DFT results

Formula & Symmetry & System & Theory & Remark & Result \\
\hline
Y2ZrP3 & I4/mmm & +1% biaxial strain in the (001) plane, other dimensions held & r2SCAN+SOC & - & density of states N(E) averaged over approximately E$_{F}$ ± 0.2 eV 0.260 states/eV per atom; strain energy 3.593 meV atom⁻¹; half-trace of the in-plane stress tensor (compression negative) 2.652 GPa \\
Hg2 Mg1 S6 Zn3 & P3m1 & at 1.5 GPa & PBEsol & - & volume 21 A^3/atom \\
MgCd3As8 & C222 & - & PBEsol & - & bulk modulus B 44 GPa \\
Ca1 Pb2 Sn1 Te4 & P4/mmm & -2.4% biaxial strain in the (001) plane & r2SCAN & without LO-TO splitting & ω$_{max}$(Γ) 175 cm⁻¹ \\
Al2 C4 Ti3 V3 & P$\bar{3}$m1 & on the lattice of Ti3Ta3Al2C4 & HSE06 & - & computed energy gap 0.0 eV \\
B4 Nb3 Ti1 & Pmm2 & - & PET-OMAD-S (machine-learned potential) & - & lowest optical-branch frequency at the BZ center (negative for an imaginary mode) 144.7 cm⁻¹ \\
Al1 Ga3 P2 Sb2 & P3m1 & - & r2SCAN & - & formation enthalpy -0.3 eV/atom \\
Ag3 Au1 La2 Si4 & C222 & - & PBEsol & - & polycrystalline longitudinal elastic wave velocity v$_{l}$ 4.941 km s⁻¹; transverse elastic wave velocity in the polycrystal 2.798 km s⁻¹; Θ$_{D}$ (elastic) 346.8 K \\
K1 Rb1 S1 & P6$_{3}$/mmc & - & r2SCAN & - & electron effective mass 0.32 m₀ \\
As1 Au1 Sr1 & P$\bar{6}$m2 & - & r2SCAN & without LO-TO splitting & ω$_{max}$(Γ) 156 cm⁻¹ \\
In1 Nb1 S4 & P2/c & - & HLE17 & - & reciprocal of the direction-averaged inverse hole effective mass 0.641 m₀ \\
Hf1 Mg1 O6 Sc2 & R$\bar{3}$ & - & WC & - & reciprocal of the direction-averaged inverse hole effective mass 2.761 m₀ \\
Al5 Pt4 Rh1 & P4/m & - & PET-MAD-S 1.6 (machine-learned potential) & without LO-TO splitting & ω$_{max}$(Γ) 366 cm⁻¹ \\
Ge1 Hf2 & I4/mcm & - & LDA & - & volume 18 A^3/atom \\
Al1 O3 Sr1 & Pm$\bar{3}$m & +3% shear strain between [110] and [001] & revTPSS & - & density of states N(E) averaged over approximately E$_{F}$ ± 0.2 eV 0.711 states/eV per atom; strain energy 2.329 meV atom⁻¹; τ 2.305 GPa \\
H5 K2 Na3 & C2/m & - & BEEF-vdW & - & electron effective mass 0.59 m₀ \\
Al6P2AsSb3 & P3m1 & - & PBEsol & - & computed E$_{g}$ (direct) 0.364 eV \\
Al1 B1 Ti2 Zr1 & P4/mmm & - & PET-MAD-S 1.6 (machine-learned potential) & - & C$_{44}$ 60.36 GPa; Poisson's ratio from the Hill-averaged bulk and shear moduli 0.218; polycrystalline longitudinal elastic wave velocity v$_{l}$ 7.300 km s⁻¹; transverse elastic wave velocity in the polycrystal 4.384 km s⁻¹; Θ$_{D}$ (elastic) 563.8 K \\
Ca1 O6 Sb2 Ti1 & R3 & - & DD-r2SCANH+SOC & - & computed energy gap 5.0 eV \\
Ag1 Sc1 Se1 Te1 & R$\bar{3}$m & at 1.5 GPa & r2SCAN & - & lowest optical-branch frequency at the BZ center (negative for an imaginary mode) 57.77 cm⁻¹; direction-averaged optical dielectric constant 11.35; mean long-wavelength refractive index 3.369 \\
Al1 Cu1 Li1 Sc1 & F$\bar{4}$3m & - & rev-vdW-DF2 & without LO-TO splitting & ω$_{max}$(Γ) 413 cm⁻¹ \\
S2 V1 & R$\bar{3}$m & +1.6% biaxial strain in the (0001) plane & rVV10 & - & lowest optical-branch frequency at the BZ center (negative for an imaginary mode) 151.8 cm⁻¹ \\
ScRh2Ge2 & I4/mmm & - & PBEsol & - & volume 16 A^3/atom \\
Cu1 Fe1 In1 Ti1 & F$\bar{4}$3m & - & PBEsol & not the ground state & bulk modulus B 139 GPa \\